DFT results

Crystal & Symmetry & System & Functional & Remark & Result \\
\hline
intermetallic Li2AgIn & F-43m & (110) top surface, current in that plane and perpendicular to [1-10], single crystal with fully diffuse surfaces & r²SCAN + a Boltzmann size-effect model & not checked against measurements; its bulk resistivity comes from a calculation that missed its lab check & resistivity of a 5 nm wide square wire at 295 K 27.1 micro-ohm cm; resistivity of a 10 nm wide square wire at 295 K 17.5 micro-ohm cm; resistivity of a 20 nm wide square wire at 295 K 12.5 micro-ohm cm \\
rutile TiO2 with 1 Ti replaced by Mg and 1 oxygen vacancy in a supercell of 8 formula units & - & lowest arrangement found, (101) film clamped to the lattice of MoO2, space group P1, the ideal rutile cell's axes, single domain at 0 K and fixed strain & r²SCAN+rVV10 with PBEsol's Born charges and ε∞ & this method missed its lab check; for one orientation of the dopants; the cell is polar, so this may be a frozen ferroelectric's response; r2SCAN+rVV10 missed a lab check of how strain shifts anatase's soft mode; undoped rutile TiO2 comes out much too soft & induced out-of-plane polarisation at a field of 1 MV/cm, in the softer sense 8.52 μC/cm2; out-of-plane energy storage density at 1 MV/cm (softer polarity) 4.53 J/cm³ \\
α-cristobalite SiO2(101) slab terminated by single silanols at a coverage of 4.9 nm⁻² & - & reaction C3H9OSi* + H* → C3H10OSi at a full inhibitor layer of (dimethylamino)trimethylsilane (bound by SiMe3(NMe2) + H* → SiC3H9* + C2H7N; 2.5 per nm²), 1.63 nm² cell & HSE06-D3(BJ)//r²SCAN+rVV10 & r2SCAN+rVV10 missed its lab check on layers' densities and losses & reaction energy ΔE, products fully separated 5.39 eV \\
Si(100)-(2×1):F with one F on each dimer atom & - & etch step (*Si)2(*SiF)GeF + HF(g) → (*Si)(*SiF)GeF2 + *SiH (HF breaking the Ge-Si back bond; Ge in place of the reacting Si atom), 1.18 nm² cell & r²SCAN+rVV10 & not checked against measurements & binding energy of the reactant on the surface before reaction (negative if bound) -0.58 eV; product energy with respect to the separated reactants -0.01 eV \\